Computed values

At the DFT-r2SCAN level, Sr2Ge2Si [Immm] shows a ΔEf of -0.29 eV atom⁻¹.